{"formula": "gas-phase dissociative ionization e⁻ + BMe(OMe)2 → BMe(OMe)⁺ + OCH3 + 2 e⁻", "xc": "PBE0-D3(BJ)//ωB97X-D3(BJ)", "remark": "not checked against measurements", "0 K thermochemical limit for the reaction [eV]": 11.28}